With RPBE ΔSCF on r2SCAN+rVV10 geometries, we obtain for a surface Cu atom (bonded to 9 Cu, and to N of the adsorbate; 0.1 Å above the adsorbate-free surface's top heavy atom) beside intact adsorbed SiH3(NEt2) on bare (111)-oriented copper surface (coverage 1.14 per nm²) (remark: its lab check passed, but had no case like this) a binding energy of the Cu 2p3/2 photoemission line (zero at the Fermi level, calibrated using one measured line) of 932.61 eV and a binding energy offset of the copper 2p3/2 photoemission peak from the substrate's own peak of -0.20 eV.